DFT results

ferroelectric LiNbO3 [R3c, no. 161], Cu on the Nb site (Cu_Nb) by r2SCAN (remark: the spin is unsure) → N_unpaired (q = +3) 1, N_unpaired (q = +2) 4, N_unpaired (q = -2) 2, N_unpaired (q = -3) 1, N_unpaired (q = -4) 0.0, Cu site-projected magnetic moment inside the PAW augmentation sphere, defect charge +3 0.46 μB
ordered Sc0.125Al0.875N [Cm, no. 8], vanadium on the Al site, ordered-alloy cell, site 2a, N coordination number 4, mean interatomic distance to these N atoms 1.91 Å by r2SCAN → N_unpaired (q = +2) 0.0, N_unpaired (q = +1) 1, N_unpaired (q = 0) 2, N_unpaired (q = -1) 3, N_unpaired (q = -2) 4, V site-projected magnetic moment inside the PAW augmentation sphere, defect charge +1 0.97 μB
ordered Ga0.5Al0.5Sb [P-4m2, no. 115], Si interstitial (Si_i), alloy with an ordered atomic arrangement by r²SCAN+rVV10 (remark: the spin is unsure; a lower state may be missing) → N_unpaired (q = +2) 0.0, N_unpaired (q = 0) 0.0, N_unpaired (q = -1) 1, Si site-projected magnetic moment inside the PAW augmentation sphere, defect charge -1 0.10 μB
alpha-MoTe2, Ni on the Mo site (Ni_Mo) by r²SCAN+rVV10 → N_unpaired (q = +2) 0.0, N_unpaired (q = +1) 1, Ni site-projected magnetic moment inside the PAW augmentation sphere, defect charge +1 0.06 μB
ordered Hf0.5Zr0.5O2 [P21, no. 4], Ba on the Zr site (Ba_Zr), alloy with an ordered atomic arrangement by r2SCAN → N_unpaired (q = 0) 0.0, N_unpaired (q = -1) 1, N_unpaired (q = -2) 0.0